Calculated properties

1. β-Si3N4 in P63/m, Mg on Si's site next to Ti on Si's site, charge -2, C1 symmetry: HSE06 at r2SCAN's lattice mean distance from Mg to 4 N neighbours (for the defect's Mg) 1.948 Å